Simulation summary

Compound	Symmetry	Case	Functional	Remark	Result
process e⁻ + Zr(SH)3 → Zr(SH)2 + SH⁻ (dissociative attachment, gas phase)	-	-	r2SCAN-D4//ωB97X-D3(BJ)	not checked against measurements; a ground state's spin is unsure	0 K thermochemical limit for the reaction 1.75 eV
La3Ga	Pm-3m	r2SCAN structure	LAK + Boltzmann transport with a constant mean free path	the same calculation in r2SCAN missed its lab check; the lattice has imaginary phonons at 295 K in one or more functionals	Hall carrier density at 295 K from the absolute value of the average Hall coefficient 4.19 ×10²² cm⁻³; μH(295 K) per nm of mean free path 1.31 cm² V⁻¹ s⁻¹
reaction CoCl* → Co* + Cl* on Co/Si-terminated CoSi(100) precovered with 15.4 Si per nm²	-	1.17 nm² cell	rev-vdW-DF2	this method missed its lab check on clean surfaces' barriers; the surface itself rearranges; the layer rearranges into a higher form than its reference, and a lower one may exist	transition-state energy relative to the adsorbed reactant 0.05 eV; reverse activation energy relative to the separately adsorbed products 1.28 eV; change in apparent activation energy relative to the clean surface, both measured from the gas phase -1.25 eV
the gas-phase dissociation Zr(vinyl)Cl3⁻ → ZrCl3⁻ + C2H3	-	-	ωB97M-V//ωB97X-D3(BJ)	not checked against measurements; a ground state's spin is unsure	dissociation energy at 0 K 3.34 eV
the reaction NCHO* + O* → NCO* + OH* on Cu(111)	-	-	harmonic transition-state theory on RPBE//rev-vdW-DF2	-	log10 of the site-normalized forward rate constant in s⁻¹ at unit coverages, 200 °C 3.8; log10 of the site-normalized forward rate constant in s⁻¹ at unit coverages, 300 °C 5.5; log10 of the site-normalized forward rate constant in s⁻¹ at unit coverages, 400 °C 6.7; common logarithm of the rate constant of the back reaction in s⁻¹ per site, at 300 °C and unit coverages -6.6
As-doped Si (Fd-3m, 3.12 at.% substitutional As, 1.5×10²¹ cm⁻³)	-	periodic array of neutral dopants, at the undoped r2SCAN lattice, site symmetry -43m	r2SCAN	not checked against measurements	⟨dNN⟩ around As 2.425 Å; displacement Δr of As relative to the host lattice site 0.00 Å; mean nearest-neighbour distance at the substitution site in the pristine host 2.357 Å
loss of one Cl atom from adsorbed Ta(CH3)Cl2 to the surface, forming Ta(CH3)Cl* and Cl*, on Al-terminated Al3Ta(110)	-	-	r2SCAN+rVV10//rev-vdW-DF2	this method puts whole depositions too far uphill	ΔE of reaction with adsorbates at infinite separation 0.33 eV
H_i defect in amorphous In-Ga-Zn oxide, cation ratio In:Ga:Zn = 3:1:2	-	168-atom sample no. 2, Fermi level at the conduction band minimum, against ½H2	r2SCAN	a learned potential made the glass; the activation energy is too high, to judge by measurements	E_form,min + E_mig (long-range), charge +1 -0.09 eV
formation of [Sb(C3H2O4)(OH)(H2O)] and H2O from [Sb(OH)3] and C3H4O4 in aqueous solution	-	ligand, in any protonation state: malonate	LC-ωPBE-D3(BJ)/SMD//B3LYP-D4 with no outer waters	not checked against measurements, and ωB97M-V/SMD's mean absolute error on binding constants is 8.1 log units	decadic logarithm of Keq at 25 °C 0.5
anatase TiO2 with 1 Sb for Ti and 1 N for O in 8 formula units	-	lowest arrangement found, stress-free, space group Cm, the ideal anatase cell's axes a ≤ b, single domain at 0 K and fixed strain	r2SCAN+rVV10 with PBEsol's Born charges and ε∞	this method missed its lab check	average static permittivity ⟨εs⟩ 41.1; static dielectric tensor component εaa 48.5; static dielectric constant along b 49.7; static relative permittivity along the c axis 25.2
amorphous oxide of Ga and Zn in the atomic ratio 2:1	-	O atom (bonded to 3 Ga at 1.84 to 1.93 Å), defect-free, quenched sample 2	r2SCAN with semicore states	such values missed their lab check; a learned potential made the glass	¹⁷O quadrupolar coupling constant C_Q 5.40 MHz
gas-phase reaction Pt(CH3)2(cod) → Pt(cod) + C2H6	-	cod: 1,5-cyclooctadiene	r2SCAN+rVV10//PBE0-D3(BJ)	not checked against measurements	ΔH_rxn at 298 K 202.3 kJ/mol
gaseous SeF3	-	name: selenium trifluoride	binary-encounter-Bethe (BEB) theory on Hartree-Fock orbitals with an ωB97M-V threshold	not checked against measurements	total electron-impact ionization cross section at the peak 5.84 Å²; incident electron energy at maximum ionization cross section 110 eV
freestanding (0001)-oriented film of wurtzite GaN (P63mc, 4 cation layers thick)	-	2×2 cell, with 1 × (N³⁻ added on the positive face and N³⁻ taken off on the negative face) per 35 Å² cell	r2SCAN on r2SCAN+rVV10 geometries	not checked against measurements; unsure, as the film's gap is nearly or fully closed in r2SCAN+rVV10; rough, as the bare film leaves this phase	E(film with charges on its faces) − E(bare film), per charge pair 1.395 eV
gaseous PH2(OEt)	-	-	PBE0-D3(BJ)	-	d_P-H (central atom-ligand bond) 1.433 Å; d_P-O (central atom-ligand bond) 1.634 Å; intrinsic atomic orbital partial charge on the central phosphorus 0.49 e; QTAIM atomic charge q(P) at the central atom 1.81 e
the bcc Mo(110) / 1 atomic plane of bcc Ta(110) / bcc Mo(110) junction	-	listed from the bottom up, strained by up to 3.1%, close-packed rows parallel	PBEsol + Landauer transport	the same calculation in r2SCAN missed its lab check on sharp joins of pure metals; an idealized interface	areal resistance 0.393 fΩ m²; mean electron reflection probability 31.5 %; Landauer–Büttiker conductance per unit area 0.8011 ×10¹⁵ S/m²
hydrogen substituting for oxygen (H_O) in a-InGaZnO4 at a low density of 5.53 g/cm³	-	mean over sites, Fermi level at the conduction band minimum, against ½O2 and ½H2	HSE06	a learned potential made the glass; not checked against measurements; some of its traps are shallow in r2SCAN, and may ionise in a larger cell	E^f (q = -1) 4.01 eV
Re2Al	I4/mmm	Al(i), in an open site, not as a dumbbell, lowest such form found	r2SCAN + dilute-defect thermodynamics with r2SCAN vibrations	not checked against measurements	log10 of the equilibrium defect site fraction (per lattice site) at 400 °C, on-stoichiometry -53.5; log₁₀ of the thermal-equilibrium defect concentration per lattice site at 400 °C for an 0.2 at.% Al excess -48.7; log₁₀ of the thermal-equilibrium defect concentration per lattice site at 400 °C for an 0.2 at.% Re excess -58.3
cyclo[CCH(O)CH2CH2CCHCHCH](ads) → CCHCHCHCCH2CH2CHO(ads) on Rh(111)	-	-	harmonic transition-state theory on r2SCAN+rVV10//rev-vdW-DF2	the same calculation in rev-vdW-DF2 missed its lab check on barriers; the slab's lower magnetic state isn't used	log10 of the forward rate constant in s⁻¹ at 200 °C 5.8; log10 of the forward rate constant in s⁻¹ at 300 °C 7.2; log10 of the forward rate constant in s⁻¹ at 400 °C 8.2; decadic logarithm of the backward rate coefficient in s⁻¹ at 300 °C 5.0
dissociative ionization of gas-phase NHCl2 by electron impact to give NHCl⁺ + Cl + 2e⁻	-	-	B2GP-PLYP-D3(BJ)//ωB97X-D3(BJ)	not checked against measurements; a ground state's spin is unsure	0 K thermochemical limit for the reaction 12.32 eV
gaseous OCH3	-	name: methoxy radical	ωB97M-V//ωB97X-D3(BJ)	not checked against measurements	vertical IE 10.77 eV; adiabatic ionization energy (rearranged cation) 7.17 eV; vertical EA 1.28 eV; vertical electron detachment energy of the anion 1.59 eV
CH3N(CH2)NH2 adsorbed on Ir(111)	-	-	rev-vdW-DF2	this method missed its lab check	formation energy w.r.t. CH4(g) + NH3(g) + H2(g) 1.62 eV
transition state of the gas-phase reaction Hf(CH3)2Cp2 + Si(OH)(NH2)3 → Hf(OSi(NH2)3)(CH3)2Cp + CpH	-	singlet path; second reactant: a molecular model of a silanol on nitride; surface modeled: silicon nitride	ωB97X-D3(BJ)	-	imag. freq. (abs. value) 1298 1/cm; Hirshfeld group charge Q of the atoms originating from the first reactant -0.01 e
β-Si3N4	P6_3/m	Al(i), charge +3, no free-carrier scattering, 1e20 defects/cm³	HSE06 (partly with r2SCAN force constants) + T-matrix and Boltzmann transport	the same calculation in r2SCAN missed its lab check on dopants that give free carriers; the defect's scattering is probably a little low; this method makes the pure crystal's conductivity far too high	average inverse relaxation time for phonon-defect scattering at 2 THz 0.52 ns⁻¹; average inverse relaxation time for phonon-defect scattering at 3 THz 6.2 ns⁻¹; average inverse relaxation time for phonon-defect scattering at 4 THz 140 ns⁻¹; average inverse relaxation time for phonon-defect scattering at 6 THz 88 ns⁻¹; average inverse relaxation time for phonon-defect scattering at 8 THz 92 ns⁻¹; average inverse relaxation time for phonon-defect scattering at 12 THz 66 ns⁻¹